DFT (PBEsol) predicts that neutral Vac_Sr in Sr₂Au₃Al₄Sb in P4̄m2 (30-atom cell) has a density of states within about 0.4 eV of the Fermi energy of 0.431 states/eV per atom.